DFT results

When Cu2Ge (P4/nmm) is calculated with r²SCAN, the bare plasma frequency ω_pl is 8.10 eV, the RMS Fermi velocity is 10.0 ×10⁵ m/s, the ρλ is 7.77 ×10⁻¹⁶ Ω m², the minimum plasma frequency is 7.15 eV, the maximum plasma frequency is 8.53 eV and the best-axis ρλ is 7.05 ×10⁻¹⁶ Ω m².

When In4NiSr (Cmcm) is calculated with r²SCAN, the bare plasma frequency ω_pl is 4.85 eV, the RMS Fermi velocity is 7.57 ×10⁵ m/s, the ρλ is 16.9 ×10⁻¹⁶ Ω m², the minimum plasma frequency is 3.90 eV, the maximum plasma frequency is 5.88 eV and the best-axis ρλ is 12.0 ×10⁻¹⁶ Ω m².

We ran r²SCAN on GeMnRh (P-62m) and found that its bare plasma frequency ω_pl is 3.67 eV, its RMS Fermi velocity is 5.35 ×10⁵ m/s, its ρλ is 20.6 ×10⁻¹⁶ Ω m², its minimum plasma frequency is 2.60 eV, its maximum plasma frequency is 5.19 eV and its best-axis ρλ is 10.4 ×10⁻¹⁶ Ω m².

We ran r²SCAN on Ni3Pt2Cu2 (C2/m) and found that its bare plasma frequency ω_pl is 4.66 eV, its RMS Fermi velocity is 3.33 ×10⁵ m/s, its ρλ is 10.2 ×10⁻¹⁶ Ω m², its minimum plasma frequency is 4.54 eV, its maximum plasma frequency is 4.88 eV and its best-axis ρλ is 9.34 ×10⁻¹⁶ Ω m².

We ran r²SCAN on Ni2Sn2Y (P4/nmm) and found that its bare plasma frequency ω_pl is 4.77 eV, its RMS Fermi velocity is 5.70 ×10⁵ m/s, its ρλ is 12.8 ×10⁻¹⁶ Ω m², its minimum plasma frequency is 4.38 eV, its maximum plasma frequency is 4.95 eV and its best-axis ρλ is 11.5 ×10⁻¹⁶ Ω m².

We ran r²SCAN on Bi2CaO8Te (Cmmm) and found that its bare plasma frequency ω_pl is 2.02 eV, its RMS Fermi velocity is 4.13 ×10⁵ m/s, its ρλ is 51.1 ×10⁻¹⁶ Ω m², its minimum plasma frequency is 0.90 eV, its maximum plasma frequency is 2.57 eV and its best-axis ρλ is 31.5 ×10⁻¹⁶ Ω m².

When FeTi2 (Cmcm) is calculated with r²SCAN, the bare plasma frequency ω_pl is 3.25 eV, the RMS Fermi velocity is 2.82 ×10⁵ m/s, the ρλ is 14.6 ×10⁻¹⁶ Ω m², the minimum plasma frequency is 1.63 eV, the maximum plasma frequency is 4.42 eV and the best-axis ρλ is 8.42 ×10⁻¹⁶ Ω m².

When BaLaMn2Se5 (P4/mmm) is calculated with r2SCAN+rVV10, the bare plasma frequency ω_pl is 2.52 eV, the RMS Fermi velocity is 7.33 ×10⁵ m/s, the ρλ is 61.8 ×10⁻¹⁶ Ω m², the minimum plasma frequency is 0.14 eV, the maximum plasma frequency is 3.09 eV and the best-axis ρλ is 41.2 ×10⁻¹⁶ Ω m².

We ran r²SCAN on FrPbSn (P4/nmm) and found that its bare plasma frequency ω_pl is 3.59 eV, its RMS Fermi velocity is 9.59 ×10⁵ m/s, its ρλ is 38.9 ×10⁻¹⁶ Ω m², its minimum plasma frequency is 0.42 eV, its maximum plasma frequency is 4.38 eV and its best-axis ρλ is 26.1 ×10⁻¹⁶ Ω m².

We ran r²SCAN on NSnY2 (P63/mmc) and found that its bare plasma frequency ω_pl is 3.87 eV, its RMS Fermi velocity is 6.51 ×10⁵ m/s, its ρλ is 22.3 ×10⁻¹⁶ Ω m², its minimum plasma frequency is 1.77 eV, its maximum plasma frequency is 4.57 eV and its best-axis ρλ is 16.0 ×10⁻¹⁶ Ω m².

We ran r2SCAN+rVV10 on LaSbZr (I4/mmm) and found that its bare plasma frequency ω_pl is 2.66 eV, its RMS Fermi velocity is 3.12 ×10⁵ m/s, its ρλ is 24.6 ×10⁻¹⁶ Ω m², its minimum plasma frequency is 1.22 eV, its maximum plasma frequency is 3.14 eV and its best-axis ρλ is 17.7 ×10⁻¹⁶ Ω m².

We ran r²SCAN on Zr2Co2Ag (P4/mbm) and found that its bare plasma frequency ω_pl is 2.88 eV, its RMS Fermi velocity is 2.77 ×10⁵ m/s, its ρλ is 17.8 ×10⁻¹⁶ Ω m², its minimum plasma frequency is 2.70 eV, its maximum plasma frequency is 2.96 eV and its best-axis ρλ is 17.0 ×10⁻¹⁶ Ω m².